Computed values

r²SCAN on r²SCAN+rVV10 geometries gives intact adsorbed HexSH on a-Al2O3 with OH coverage of 7.2 nm⁻² (surface coverage 0.45 nm⁻²) (remark: one small patch, and a learned potential made the glass; the surface is metastable, as it has a lower form) a ΔE_vac relative to the adsorbate-free surface of -0.32 eV.
r²SCAN on r²SCAN+rVV10 geometries predicts that intact adsorbed SiPh(OMe)3 on dehydrated a-SiO2 surface carrying free OH groups (1.4 per nm²) alongside strained, exposed Si atoms (surface coverage 0.69 nm⁻²) (remark: one small patch, and a learned potential made the glass; the surface is metastable, as it has a lower form; at best metastable, as a reacted form is lower) has a ΔE_vac relative to the adsorbate-free surface of -1.06 eV.
r²SCAN on r²SCAN+rVV10 geometries predicts that the adsorbed product of the step O-H* + ZrCl4 → O-ZrCl3* + HCl on hydroxylated wurtzite ZnO(10-10), with 3.0 terminal OH, 3.0 bridging OH and 3.0 H2O per nm² (coverage 0.75 per nm²) (remark: the product may have lower forms) has a ΔE_vac relative to the adsorbate-free surface of 1.13 eV.